First-principles data

Calculations on the reaction In* + F* + HNMe2(g) → In(NMe2)* + HF(g) at a top In atom (originally bonded to 3 O and 3 F) on fluorinated In2O3(111) surface of the bixbyite phase at a F coverage of 3.4 nm⁻² (1.78 nm² cell) with rev-vdW-DF2//r²SCAN+rVV10 (remark: not checked against measurements) yield a reaction energy ΔE for taking up the ligand of 0.71 eV.
Calculations on the reaction Al(MeCp)I2* → AlI2* + (MeCp)* on Al/Sc-terminated Al3Sc(111) with rev-vdW-DF2 (remark: this method puts whole depositions too far uphill) yield a ΔE of reaction with adsorbates at infinite separation of -0.37 eV.
With DFT-r2SCAN, we obtain for Ni substituting for Ru at the (111) coherent twin boundary in Ru (Fm-3m) (remark: not checked against measurements) a segregation energy at the site closest to the fault plane (negative = bound) of 0.080 eV and a segregation energy at the lowest-energy site near the fault (negative = bound) of -0.061 eV.
With r²SCAN-D4//ωB97X-D3(BJ), we obtain for the gas-phase dissociative electron attachment e⁻ + ZnMe(vinyl) → Zn(vinyl) + CH3⁻ (remark: not checked against measurements) a reaction threshold energy from thermochemistry at 0 K of 3.10 eV.
With DD-PBE0 on HSE06 geometries, we obtain for a vacancy of As in zinc-blende GaAs (F-43m) (charge +2, spin 1/2, about C3v symmetry, nucleus: Ga with 4 As at 2.45 to 2.46 Å, 7.83 Å from the atom with the most spin, mean of 6 alike) (remark: this charge is never the stable one; rough, as it's sensitive to the k-mesh; the isotropic part lacks core polarization) a ⁶⁹Ga isotropic hyperfine coupling of 13.7 MHz and an anisotropic part (A∥ − a_iso)/2 of the ⁶⁹Ga hyperfine interaction of 0.44 MHz.
Calculations on an oxygen divacancy (VO–VO) in Si2N2O (Cmc2_1) (charge +1, spin 1/2, about Cs symmetry, nucleus: Si with 3 N at 1.69 to 1.70 Å, with the most spin, mean of 2 alike) with PBEsol on HSE06 geometries (remark: this charge is never the stable one) yield a net unpaired spin inside the atomic Voronoi polyhedron of 0.279 electrons.
Calculations on cleavage of chlorine from surface-bound SiClF3, with SiF3 and Cl both staying adsorbed, on CoSi2(111) terminated by silicon with harmonic transition-state theory on RPBE//rev-vdW-DF2 (remark: the reactant is unbound in this method, so this means little) yield a lg(k_fwd/s⁻¹) at 200 °C of -1.5, a lg(k_fwd/s⁻¹) at 300 °C of 0.9 and a lg(k_fwd/s⁻¹) at 400 °C of 2.6.
Calculations on cleavage of PtCl2(CO)* into PtCl2* and CO* on PtSi(011) terminated by Si (axis convention b < a < c) with rev-vdW-DF2 yield a transition-state Pt–C bond length for the bond being broken of 3.65 Å, a transition-state imaginary-mode wavenumber with immobile slab atoms, sign dropped of 35 cm^-1, a net atomic Bader charges summed over the adsorbate in the transition state of -1.26 e and a ZPE(TS) − ZPE(reactant state) of -0.08 eV.